Simulation summary

According to DFT-PBEsol, rhombohedral Mg₄Au₃Ga in R-3m, rhombohedral has a ΔH_f of -0.49 eV atom⁻¹.